Calculated properties

Task: estimate the DFT (r2SCAN) result for Mg₂AlTaN₄ (Pmn2₁, no. 31) (600 K).
Answer: lattice thermal conductivity along the a axis within a single 100 nm grain 11 W m-1 K-1, grain-interior phonon thermal conductivity parallel to b at 100 nm grain size 7.3 W m-1 K-1 and κL along c in a single 100 nm grain 11 W m-1 K-1

Task: estimate the DFT (r2SCAN) result for hexagonal lutetium oxide (300 K).
Answer: lattice thermal conductivity along the a axis within a single 100 nm grain 3.9 W m-1 K-1, grain-interior phonon thermal conductivity parallel to b at 100 nm grain size 3.9 W m-1 K-1 and κL along c in a single 100 nm grain 3.4 W m-1 K-1

Task: estimate the DFT (r2SCAN) result for NaTlS2 (R-3m) (at 300 K).
Answer: lattice thermal conductivity along the a axis within a single 100 nm grain 1.5 W m-1 K-1, grain-interior phonon thermal conductivity parallel to b at 100 nm grain size 1.5 W m-1 K-1 and κL along c in a single 100 nm grain 0.73 W m-1 K-1

Task: estimate the DFT (r2SCAN) result for Zn2Ge3O8 (C2/m) (at 600 K).
Answer: lattice thermal conductivity along the a axis within a single 100 nm grain 3.0 W m-1 K-1, grain-interior phonon thermal conductivity parallel to b at 100 nm grain size 4.1 W m-1 K-1 and κL along c in a single 100 nm grain 4.8 W m-1 K-1

Q: What does DFT (r2SCAN) give for ZnScAlS4 (Imma) (at 600 K)?
A: The lattice thermal conductivity along the a axis within a single 100 nm grain is 2.5 W m-1 K-1, the grain-interior phonon thermal conductivity parallel to b at 100 nm grain size is 2.5 W m-1 K-1 and the κL along c in a single 100 nm grain is 2.3 W m-1 K-1.

Q: What does r2SCAN+rVV10 give for Ba₃FeUS₆ (R-3c, no. 167) (300 K)?
A: The lattice thermal conductivity along the a axis within a single 100 nm grain is 0.95 W m-1 K-1, the grain-interior phonon thermal conductivity parallel to b at 100 nm grain size is 0.95 W m-1 K-1 and the κL along c in a single 100 nm grain is 1.4 W m-1 K-1.

Task: estimate the r2SCAN+rVV10 result for ZnInGaTeSe3 (P1) (at 600 K).
Answer: lattice thermal conductivity along the a axis within a single 100 nm grain 1.5 W m-1 K-1, grain-interior phonon thermal conductivity parallel to b at 100 nm grain size 1.5 W m-1 K-1 and κL along c in a single 100 nm grain 1.9 W m-1 K-1

Task: estimate the r2SCAN+rVV10 result for ordered MoTe₁.₅Se₀.₅ (P3m1, no. 156) (300 K).
Answer: lattice thermal conductivity along the a axis within a single 100 nm grain 14 W m-1 K-1, grain-interior phonon thermal conductivity parallel to b at 100 nm grain size 14 W m-1 K-1 and κL along c in a single 100 nm grain 0.51 W m-1 K-1

Task: estimate the DFT (r2SCAN) result for BaCu₂F₇ (C2/c, no. 15) (300 K) (remark: metallic, and in good metals electrons carry most of the heat; the lattice part leaves out scattering by electrons, so may be too high).
Answer: lattice thermal conductivity along the a axis within a single 100 nm grain 1.7 W m-1 K-1, grain-interior phonon thermal conductivity parallel to b at 100 nm grain size 1.7 W m-1 K-1 and κL along c in a single 100 nm grain 1.5 W m-1 K-1

Q: What does DFT (r2SCAN) give for SrMo₂O₄(AsO₄)₂ (P2₁/c, no. 14) (600 K)?
A: The lattice thermal conductivity along the a axis within a single 100 nm grain is 1.5 W m-1 K-1, the grain-interior phonon thermal conductivity parallel to b at 100 nm grain size is 0.75 W m-1 K-1 and the κL along c in a single 100 nm grain is 1.0 W m-1 K-1.

Q: What does r2SCAN+U give for CrSnIrO₆ (P4₂nm, no. 102) (600 K)?
A: The lattice thermal conductivity along the a axis within a single 100 nm grain is 8.1 W m-1 K-1, the grain-interior phonon thermal conductivity parallel to b at 100 nm grain size is 8.1 W m-1 K-1 and the κL along c in a single 100 nm grain is 8.5 W m-1 K-1.

Task: estimate the r2SCAN+rVV10 result for KErTe₂ (R-3m, no. 166) (300 K).
Answer: lattice thermal conductivity along the a axis within a single 100 nm grain 3.0 W m-1 K-1, grain-interior phonon thermal conductivity parallel to b at 100 nm grain size 3.0 W m-1 K-1 and κL along c in a single 100 nm grain 1.6 W m-1 K-1

Task: estimate the r2SCAN+U result for AgNiAuF₆ (P-31c, no. 163) (300 K).
Answer: lattice thermal conductivity along the a axis within a single 100 nm grain 1.7 W m-1 K-1, grain-interior phonon thermal conductivity parallel to b at 100 nm grain size 1.7 W m-1 K-1 and κL along c in a single 100 nm grain 0.91 W m-1 K-1

Task: estimate the r2SCAN+U result for Mg₃MnO₂(BO₃)₂ (C2/m, no. 12) (300 K).
Answer: lattice thermal conductivity along the a axis within a single 100 nm grain 6.9 W m-1 K-1, grain-interior phonon thermal conductivity parallel to b at 100 nm grain size 22 W m-1 K-1 and κL along c in a single 100 nm grain 13 W m-1 K-1

Task: estimate the r2SCAN+rVV10 result for Cs₂Mn₃S₄ (Ibam, no. 72) (300 K).
Answer: lattice thermal conductivity along the a axis within a single 100 nm grain 1.8 W m-1 K-1, grain-interior phonon thermal conductivity parallel to b at 100 nm grain size 1.5 W m-1 K-1 and κL along c in a single 100 nm grain 0.96 W m-1 K-1

Q: What does r2SCAN+U give for sarcopside-type cobalt phosphate (300 K)?
A: The lattice thermal conductivity along the a axis within a single 100 nm grain is 3.0 W m-1 K-1, the grain-interior phonon thermal conductivity parallel to b at 100 nm grain size is 3.9 W m-1 K-1 and the κL along c in a single 100 nm grain is 2.9 W m-1 K-1.